DFT results

At the HSEsol level, Cu2MgSiSe4 in Pmn21 shows a formation enthalpy of -0.7 eV/atom.

At the DFT (PBEsol) level, beta-Rh$_{2}$As shows a rigidity modulus of 50 GPa and an elastic modulus of 140 GPa.

According to hybrid DFT (HSE06), BaCaAlF$_{7}$ in P2/c, no. 13 has a calculated band gap of 9.6 eV.

At the hybrid DFT (HSE06) level, Y$_{2}$S$_{3}$ in R$\bar{3}$m, no. 166 shows a calculated band gap of 3.1 eV. When Y2S3 (monoclinic, P21/m) is measured, the band gap is 2.58 eV.

At the DFT (r2SCAN) level, Sr$_{3}$Ru$_{2}$O$_{9}$ in P$\bar{1}$, no. 2 shows a K$_{0}$ of 66 GPa.

At the DFT (r2SCAN) level, a Sc$_{4}$Te$_{2}$Se(10$\bar{1}$7) slab in R$\bar{3}$m, no. 166 (remark: on (10−17), next to Sc) shows an activation barrier E$_{a}$ for H$_{2}$(ads) dissociation calculated with the r2SCAN functional of 0.09 eV, an energy of dissociatively adsorbed H$_{2}$ with adjacent fragments, using the r²SCAN functional of -2.22 eV and a transition-state (TS) energy for H$_{2}$ splitting at the r2SCAN level of -0.07 eV.

According to DFT (r2SCAN), Hf$_{2}$Al$_{3}$C$_{4}$ in P6$_{3}$/mmc, no. 194 has a formation enthalpy of -0.6 eV/atom.

At the r2SCAN+rVV10 level, YAgTe$_{2}$ in C2/m, no. 12 shows a V/N of 30 Å³/atom.

At the hybrid DFT (HSE06) level, Ca$_{7}$BeGe$_{16}$O$_{40}$ in P1, no. 1 shows a formation enthalpy of -2.1 eV/atom.

According to DFT (r2SCAN), a BaPtGe$_{3}$(103) slab in I4mm, no. 107 has a surface energy of 0.8 J m-2.

According to DFT (r2SCAN), Fe5Al6 in I4/mmm has a net transport spin polarization along the majority-spin direction of 0.00 %, a lowest intraband plasma frequency over all polarization directions of 0.67 eV, a largest principal plasma frequency of 3.70 eV, a bulk resistivity times mean free path, ρ$_{0λ}$ of 19.2 10⁻¹⁶ Ω m², a product of bulk resistivity and mean free path along the most favourable axis of 13.0 10⁻¹⁶ Ω m² and a (ρλ)_max (worst axis) of 411.3 10⁻¹⁶ Ω m².

At the DFT (r2SCAN) level, a neutral Au vacancy in SrAu3In3 in Pmmn (Au-rich) shows an E$_{form}$ of 1.0 eV.

At the hybrid DFT (HSE06) level, Bi$_{3}$SbS$_{6}$ in P2$_{1}$/m, no. 11 shows a calculated direct gap E$_{g}$^dir of 2.06 eV and a calculated band-gap energy (incl. SOC) of 1.55 eV.

According to DFT (r2SCAN), Cu$_{2}$ZnSiTe$_{3}$S in P1, no. 1 has a K$_{0}$ of 62 GPa.

At the r2SCAN+rVV10 level, a Sc$_{4}$BiS$_{2}$(131) slab in Cmcm, no. 63 shows a surface energy of 1.1 J m-2.

At the DFT (r2SCAN) level, Mn$_{5}$Ir$_{2}$ in C2/m, no. 12 shows a mean E$_{vac}$ for a set of vacancies of 1.88 eV.

According to DFT (r2SCAN), a Mg$_{7}$Hg$_{4}$Zn$_{4}$SnS$_{16}$(114) slab in I$\bar{4}$, no. 82 has a surface energy of 0.4 J m-2.

According to DFT (r2SCAN), a Sc$_{3}$Hf$_{3}$N$_{5}$(10$\bar{1}$) slab in Cm, no. 8 has a surface energy of 1.6 J m-2.

At the r2SCAN+rVV10 level, a neutral Cd vacancy in MgCd2Te3 in Cc (Cd-rich) shows an E$_{form}$ of 3.2 eV.

According to r2SCANh, La24LuGa7O48 in Cm has a volumetric mass density of 6.24 g/cc and a decomposition energy (negative if stable) of 12 meV per atom.

According to DFT (r2SCAN), Sc$_{3}$Ir$_{4}$Zn in P4/mmm, no. 123 has a rigidity modulus of 90 GPa and an elastic modulus of 234 GPa.

According to revTPSS, the F interstitial (F$_{i}$) in Ti$_{3}$Cu$_{2}$ in I4/mmm, no. 139 has an E$_{bind}$ (single F interstitial) of 3.44 eV, a volume change on inserting one F atom of 6.7 Å^3 and a difference in total cell magnetic moment (with minus without one interstitial F atom) of 0.00 μB.

At the RPBE level, a ScNi$_{4}$Sn(111) slab in F$\bar{4}$3m, no. 216 shows an adsorption energy of intact CO (RPBE) of -1.31 eV.

At the hybrid DFT (HSE06) level, rock-salt RbCl in Fm-3m shows a calculated direct gap E$_{g}$^dir of 6.35 eV. In the lab, it shows a band gap of 8.2 eV (rocksalt, 80 K, direct, Γ15(3/2)-Γ1 interband threshold, optical absorption).